Computed values

Q: What does optB88-vdW//r2SCAN+rVV10 give for the reaction RuO4 → RuO3* + O* at a full inhibitor layer of bis(dimethylamino)dimethylsilane (bound by SiMe2(NMe2)2 → SiC6H17N2* + ½ H2; 1.9 per nm²), less one molecule per cell, on clean ruthenium (0001) surface (1.57 nm² supercell) (remark: not checked against measurements; its electronic state is in doubt)?
A: The E(adsorbed products) − E(separated reactants) is -5.16 eV.

Task: estimate the r2SCAN+rVV10 result for the reaction [C4H9S]* + TaCl5 → Cl* + [C4H9S]TaCl4 at a full inhibitor layer of butanethiol (bound by BuSH → C4H9S* + ½ H2; 5.9 per nm²) on bare Mo(110) (1.54 nm² cell) (remark: not checked against measurements; the separated products may be too high).
Answer: reaction energy from the separated reactants to the separated products 1.05 eV

Q: What does optB88-vdW//rev-vdW-DF2 give for the bond scission of adsorbed CH$_3$CH$_2$CH$_2$CH$_2$ that gives CH$_3$CH$_2$CH$_2$CH* and H* on rhodium (211) (remark: not checked against measurements)?
A: The reaction energy E$_{rxn}$, non-interacting separate adsorbates is -0.18 eV.

Q: What does HSE06-D3(BJ)//r2SCAN+rVV10 give for the reaction [CH2O3S]H* + RuO4 → [CH2O3S]ORuO2(OH)* at a full inhibitor layer of methanesulfonic acid (bound by MeSO3H + OH* → CH3SO3* + H2O; 3.4 per nm²) on OH-terminated amorphous SiO$_2$ (4.1 OH nm⁻²) (1.45 nm² supercell) (remark: not checked against measurements; one patch of a glass that a learned potential made; the slab has a lower form)?
A: The E(adsorbed products) − E(separated reactants) is -1.91 eV.

Task: estimate the optB88-vdW//rev-vdW-DF2 result for the reaction CCH2CH2C* → CCH2CHC* + H* on Ir(211) (remark: not checked against measurements).
Answer: reaction energy E$_{rxn}$, non-interacting separate adsorbates 0.01 eV